Computed values

According to optB88-vdW, CsTlNaYCl6 (F-43m) (remark: doubtful) has a hole mass (harmonic mean over directions) of 1.823 m_e. At the PBEsol level, Ag<sub>2</sub>CaSiS<sub>4</sub> (Pmn2<sub>1</sub>, orthorhombic) shows a median energy of the optical transitions of 5.534 eV. At the PBE0-1/3 level, silver tetrachloroaurate (C2/m, monoclinic) shows an onset of strong absorption (10 per μm) of 3.302 eV, a reflectance at 589 nm of 12.91 %, a refractive index at 589 nm of 2.122, an extinction coefficient at 589 nm of 0.000, a refractive index at 193 nm of 1.828 and an extinction coefficient at 193 nm of 0.893. According to vdW-DF-cx, dipotassium monoxide (R-3m, rhombohedral) (remark: doubtful: it includes the strain energy of another functional's geometry) has a formation energy of -1.21 eV per atom. In experiments on K2O (anti-fluorite, Fm-3m), the formation enthalpy is -86.4 kcal/mol (298 K).